A Ga atom (bonded to 4 O; 3.45 Å from the defect) at interstitial H (charge -1; as a hydroxyl; nearest metals Ga at 2.4 Å, Ga at 2.4 Å, Ga at 2.6 Å, Ga at 2.6 Å and Ga at 2.6 Å) in Ga2O3 with an amorphous structure was studied in HSE06 on r2SCAN geometries (remark: such values missed their lab check; a learned potential made the glass; metals trap two of the electrons; includes a lasting rearrangement of the glass), where its quadrupole coupling C_Q of ⁷¹Ga equals 9.1 MHz. A Ga atom (bonded to 4 O at 1.81 to 1.87 Å) in amorphous InGaO_x (In/Ga = 1/1) (defect-free quenched configuration #8) was studied in LAK on r2SCAN geometries (remark: such values missed their lab check; a learned potential made the glass), where its quadrupole coupling C_Q of ⁷¹Ga equals 23.9 MHz. Within r2SCAN, a Ga atom (bonded to 4 O; 2.16 Å from the defect) at an O vacancy (charge +2; the missing O was bonded to 2 Ga and 1 Zn; nearest metals Zn at 1.6 Å, Ga at 2.2 Å, Ga at 2.6 Å, Zn at 3.2 Å and Ga at 3.3 Å) in amorphous GaZnO_x (Ga/Zn = 1/1) (remark: such values missed their lab check; a learned potential made the glass; includes a lasting rearrangement of the glass) is found to have a quadrupole coupling C_Q of ⁷¹Ga of 21.0 MHz and a field-gradient asymmetry η of 0.35. Within r2SCAN, a Ga atom (bonded to 4 O; 3.05 Å from the defect) at interstitial H (charge +1; as a hydroxyl; nearest metals Ga at 2.4 Å, Ga at 2.4 Å, Ga at 2.8 Å, Zn at 3.0 Å and Ga at 3.1 Å) in non-crystalline In–Ga–Zn oxide with [In]:[Ga]:[Zn] = 1:4:1 (remark: such values missed their lab check; a learned potential made the glass) is found to have a quadrupole coupling C_Q of ⁷¹Ga of -11.2 MHz and a field-gradient asymmetry η of 0.51. A Ga atom (bonded to 4 O at 1.83 to 1.87 Å) (the higher in coupling of 2 such) in amorphous GaZnO_x (Ga/Zn = 2/1) (defect-free quenched configuration #3) was studied in r2SCAN with semicore states (remark: such values missed their lab check; a learned potential made the glass), where its quadrupole coupling C_Q of ⁷¹Ga equals -11.3 MHz. A Ga atom (bonded to 5 O; 3.92 Å from the defect) at an O vacancy (charge 0; the missing O was bonded to 1 In and 2 Ga; nearest metals Ga at 1.5 Å, In at 1.9 Å, Ga at 2.4 Å, Ga at 3.3 Å and Ga at 3.7 Å) in non-crystalline In–Ga–Zn oxide with [In]:[Ga]:[Zn] = 2:3:1 was studied in LAK on r2SCAN geometries (remark: such values missed their lab check; a learned potential made the glass), where its quadrupole coupling C_Q of ⁷¹Ga equals -36.4 MHz. A Ga atom (bonded to 4 O; 3.10 Å from the defect) at an O vacancy holding one H (charge -1; as H on metal; the missing O was bonded to 1 Ga and 3 Zn; nearest metals Zn at 1.8 Å, Zn at 1.9 Å, Zn at 1.9 Å, Ga at 2.3 Å and Zn at 3.2 Å) in amorphous GaZnO_x (Ga/Zn = 1/2) was studied in LAK on r2SCAN geometries (remark: such values missed their lab check; a learned potential made the glass; metals trap two of the electrons, and in HSE06 such forms are almost never as stable as charge +1), where its quadrupole coupling C_Q of ⁷¹Ga equals -6.8 MHz. A Ga atom (with a share of the trapped electrons; neighbours O at 1.86, 1.88 and 2.03 Å; nearest metal Ga at 2.48 Å; 1.64 Å from the defect) at an O vacancy holding one H (charge -1; as H on metal; the missing O was bonded to 1 In, 2 Ga and 1 Zn; nearest metals Ga at 1.6 Å, Ga at 1.6 Å, Zn at 2.1 Å, In at 2.1 Å and In at 3.7 Å) in non-crystalline In–Ga–Zn oxide with [In]:[Ga]:[Zn] = 2:1:1 was studied in LAK on r2SCAN geometries (remark: such values missed their lab check; a learned potential made the glass; it may ionize in a larger cell; metals trap two of the electrons, and in HSE06 such forms are almost never as stable as charge +1), where its quadrupole coupling C_Q of ⁷¹Ga equals -24.2 MHz and its field-gradient asymmetry η equals 0.71. A Ga atom (bonded to 4 O; 3.53 Å from the defect) at an O vacancy holding one H (charge -1; as H on metal; the missing O was bonded to 2 In and 2 Zn; nearest metals In at 1.7 Å, Zn at 1.9 Å, In at 2.1 Å, Zn at 2.4 Å and Ga at 3.4 Å) in amorphous phase of InGaZnO4 (3 K/ps quench) was studied in LAK on r2SCAN geometries (remark: such values missed their lab check; a learned potential made the glass; it may ionize in a larger cell; metals trap two of the electrons, and in HSE06 such forms are almost never as stable as charge +1; the sign means little, as η is near 1), where its quadrupole coupling C_Q of ⁷¹Ga equals -30.5 MHz. A Ga atom (bonded to 4 O; 2.42 Å from the defect) at interstitial H (charge +1; as a hydroxyl; nearest metals Ga at 2.4 Å, Ga at 2.4 Å, Ga at 3.0 Å, Ga at 3.1 Å and In at 3.4 Å) in amorphous InGaO_x (In/Ga = 1/2) was studied in LAK on r2SCAN geometries (remark: such values missed their lab check; a learned potential made the glass), where its quadrupole coupling C_Q of ⁷¹Ga equals 19.1 MHz. Within r2SCAN, a Ga atom (bonded to 5 O; 2.77 Å from the defect) (the higher in coupling of 2 such) at interstitial H (charge +1; as a hydroxyl; nearest metals Ga at 2.3 Å, In at 2.6 Å, Ga at 2.8 Å, Ga at 2.8 Å and Ga at 2.9 Å) in non-crystalline In–Ga–Zn oxide with [In]:[Ga]:[Zn] = 1:2:1 (remark: such values missed their lab check; a learned potential made the glass) is found to have a quadrupole coupling C_Q of ⁷¹Ga of -20.1 MHz and a field-gradient asymmetry η of 0.64. Within r2SCAN, a Ga atom (bonded to 5 O; 2.90 Å from the defect) at interstitial H (charge -1; as a hydroxyl; nearest metals Ga at 2.4 Å, Ga at 2.5 Å, Ga at 2.6 Å, Ga at 2.6 Å and Ga at 2.9 Å) in amorphous GaZnO_x (Ga/Zn = 5/1) (remark: such values missed their lab check; a learned potential made the glass; metals trap two of the electrons; includes a lasting rearrangement of the glass) is found to have a quadrupole coupling C_Q of ⁷¹Ga of 13.3 MHz and a field-gradient asymmetry η of 0.61. Within r2SCAN with semicore states, a Ga atom (bonded to 4 O at 1.81 to 1.90 Å) in amorphous InGaO_x (In/Ga = 1/5) (defect-free quenched configuration #5) (remark: such values missed their lab check; a learned potential made the glass) is found to have a quadrupole coupling C_Q of ⁷¹Ga of -10.5 MHz. Within LAK on r2SCAN geometries, a Ga atom (bonded to 4 O; to 5 O without the defect; 3.86 Å from the defect) at an O vacancy (charge +2; the missing O was bonded to 2 Ga and 1 Zn; nearest metals Ga at 1.6 Å, Ga at 2.0 Å, Zn at 2.4 Å, Ga at 3.3 Å and Zn at 3.3 Å) in amorphous In-Ga-Zn oxide (In:Ga:Zn = 1:3:6) (remark: such values missed their lab check; a learned potential made the glass; includes a lasting rearrangement of the glass) is found to have a quadrupole coupling C_Q of ⁷¹Ga of -18.6 MHz. A Ga atom (bonded to 3 O; to 4 O without the defect; 1.34 Å from the defect) at an O vacancy with one H 3.6 Å away (charge -1; as H on metal; the missing O was bonded to 1 In, 2 Ga and 1 Zn; the metals nearest to the vacant site are Ga at 1.3 Å, In at 1.7 Å, Zn at 2.7 Å, Ga at 3.1 Å and Zn at 3.3 Å) in non-crystalline In–Ga–Zn oxide with [In]:[Ga]:[Zn] = 2:1:3 was studied in LAK on r2SCAN geometries (remark: such values missed their lab check; a learned potential made the glass; metals trap two of the electrons, and in HSE06 such forms are almost never as stable as charge +1), where its quadrupole coupling C_Q of ⁷¹Ga equals 18.3 MHz. A Ga atom (bonded to 4 O; 3.87 Å from the defect) at an O vacancy with one H 3.8 Å away (charge -1; as H on metal; the missing O was bonded to 3 Ga; the metals nearest to the vacant site are Ga at 1.4 Å, In at 2.1 Å, Zn at 2.4 Å, Ga at 3.3 Å and Ga at 3.4 Å) in amorphous In-Ga-Zn oxide (In:Ga:Zn = 1:3:2) was studied in LAK on r2SCAN geometries (remark: such values missed their lab check; a learned potential made the glass; metals trap two of the electrons, and in HSE06 such forms are almost never as stable as charge +1), where its quadrupole coupling C_Q of ⁷¹Ga equals 10.9 MHz.